{"formula": "InGaZnO4 in the amorphous phase", "case": "In atom (neighbours O at 2.02, 2.10, 2.11 and 2.12 Å; nearest metal Ga at 3.15 Å; 2.68 Å from the defect) at interstitial H (charge 0; as H on metal; nearest metals Zn at 1.7 Å, In at 2.1 Å, In at 2.7 Å, In at 3.1 Å and Ga at 3.3 Å)", "xc": "HSE06 on r2SCAN geometries", "remark": "a learned potential made the glass; the structure isn't a minimum in HSE06; this method's Ga and In couplings were 30 to 70% too small in two measured radicals; the isotropic part lacks core polarization; this form is never the stable one in HSE06", "isotropic ¹¹⁵In hyperfine coupling [MHz]": -84.4, "principal ¹¹⁵In hyperfine value (smallest in size) [MHz]": -81.7, "principal ¹¹⁵In hyperfine value (middle in size) [MHz]": -83.0, "principal ¹¹⁵In hyperfine value (largest in size) [MHz]": -88.4}